compound  functional  remark  thermochemical threshold at 0 K [eV]
gas-phase DEA reaction NiCl2(C2H4) + e⁻ → NiCl(C2H4)⁻ + Cl  B2GP-PLYP-D3(BJ)//ωB97X-D3(BJ)  not checked against measurements; the double hybrid and the other functionals disagree  0.02